## SrAuO2 in C2/m
WC results
calculated smallest direct gap: 1.794 eV

## PbSiOSe2 in P2_12_12_1
HSE06 hybrid DFT results
calculated smallest direct gap: 2.532 eV
shear modulus (Hill average): 16.04 GPa
Young's modulus (Hill average): 41.40 GPa
Poisson's ratio (Hill average): 0.291
longitudinal speed of sound in a polycrystal: 3.182 km/s
transverse speed of sound in a polycrystal: 1.728 km/s